DFT results

With r2SCAN meta-GGA, we obtain for a (101)-oriented surface of Y₂ScAu₂ (P4/mbm) (11.8 Å slab) a density of states within about 0.2 eV of the Fermi level of 1.227 states/eV per atom.
Calculations on Sc₅Bi (Cmmm) with HSE06 hybrid DFT yield a density of states within about 0.2 eV of the Fermi level of 1.073 states/eV per atom.
With DFT (PBEsol), we obtain for a (101̄0)-oriented surface of CoPdSn₂ (P3̄m1) (10.2 Å slab) a density of states within about 0.2 eV of the Fermi level of 0.696 states/eV per atom.
With DFT (PBEsol), we obtain for the (110) surface of LaScPd2 (P4/mmm) (7.2 Å film) a density of states within about 0.2 eV of the Fermi level of 0.738 states/eV per atom.
Calculations on a (001)-oriented surface of Ca₄PtAu (C2/c) (10.9 Å slab) with r2SCAN meta-GGA yield a density of states within about 0.2 eV of the Fermi level of 0.629 states/eV per atom.
With DFT (PBEsol), we obtain for a (001)-oriented surface of Zr₂MoSi₆ (C222) (6.7 Å slab) a density of states within about 0.2 eV of the Fermi level of 0.650 states/eV per atom.
With v2-sregTM, we obtain for a (110)-oriented surface of CdHg₂Te₃ (F222) (9.0 Å slab) a density of states within about 0.2 eV of the Fermi level of 0.209 states/eV per atom.
With rev-vdW-DF2, we obtain for a sheet of NbS2 (R-3m) (2 layers) a density of states within about 0.2 eV of the Fermi level of 0.622 states/eV per atom.
With r²SCAN+SOC, we obtain for a (101̄1)-oriented surface of PtAg₂ (P3̄m1) (11.4 Å slab) a density of states within about 0.2 eV of the Fermi level of 0.383 states/eV per atom.
Calculations on a (101̄0)-oriented surface of RhPdAs (P6̄2m) (16.7 Å slab) with mBEEF yield a density of states within about 0.2 eV of the Fermi level of 0.323 states/eV per atom.
Calculations on a (101̄0)-oriented surface of ditantalum carbide (P3̄1m) (7.8 Å slab) with HSE06 hybrid DFT yield a density of states within about 0.2 eV of the Fermi level of 0.380 states/eV per atom.
Calculations on the (010) surface of Au5Cu (Cmmm) (12.2 Å film) with SOGGA (remark: doubtful) yield a density of states within about 0.2 eV of the Fermi level of 0.271 states/eV per atom.
Calculations on TaAlB (Cmcm) with HSE06 hybrid DFT yield a density of states within about 0.2 eV of the Fermi level of 0.257 states/eV per atom.
With r2SCAN meta-GGA, we obtain for the (010) surface of Zr2CoNi (P21/m) (4.0 Å film) a density of states within about 0.2 eV of the Fermi level of 1.012 states/eV per atom.
Calculations on the (11-20) surface of MgZr3Rh4 (R-3m) (6.8 Å film) with HSE03 yield a density of states within about 0.2 eV of the Fermi level of 0.577 states/eV per atom.
With r2SCAN meta-GGA, we obtain for a (010)-oriented surface of Ni₄InSb (Cmcm) (8.7 Å slab) a density of states within about 0.2 eV of the Fermi level of 0.841 states/eV per atom.
With HSEsol, we obtain for a (001)-oriented surface of trinickel aluminide (Pmmn) (4.3 Å slab) a density of states within about 0.2 eV of the Fermi level of 0.626 states/eV per atom.
With HSE06 hybrid DFT, we obtain for a (110) film of TiPt (about 8 Å thick) a density of states within about 0.2 eV of the Fermi level of 0.472 states/eV per atom.
With r²SCAN+rVV10, we obtain for a (100)-oriented surface of YRhPO (P4/nmm) (7.8 Å slab) a density of states within about 0.2 eV of the Fermi level of 0.201 states/eV per atom.
With rVV10, we obtain for the (101) surface of LaRhAsF (P4/nmm) (10.9 Å film) a density of states within about 0.2 eV of the Fermi level of 0.365 states/eV per atom.
With r2SCAN meta-GGA, we obtain for a (100)-oriented surface of HfFeNiSi₂ (I4̄m2) (3.7 Å slab) (remark: doubtful) a density of states within about 0.2 eV of the Fermi level of 0.528 states/eV per atom.
With HISS+SOC, we obtain for a (110) thin film of MgYAuCu (thickness of about 7 Å, with substitution of the outermost Au by Li) (remark: doubtful) a density of states within about 0.2 eV of the Fermi level of 0.524 states/eV per atom.
Calculations on a (110)-oriented surface of Nb₂WMo (F4̄3m) (6.8 Å slab) with r2SCAN meta-GGA (remark: doubtful) yield a density of states within about 0.2 eV of the Fermi level of 0.958 states/eV per atom.
Calculations on a (101̄0) thin film of Ca₂MgIn₆ (around 11 Å in thickness, indices relative to the ordered structure's axes, outermost In exchanged for Tl) with DFT-LDA yield a density of states within about 0.2 eV of the Fermi level of 0.429 states/eV per atom.